Task: estimate the a fit to the RPA's screening (on r2SCAN's bands) result for C₆H₄B₂N₂SeCl₆ [C2/c, No. 15].
Answer: inverse screening radius 1.25 Å⁻¹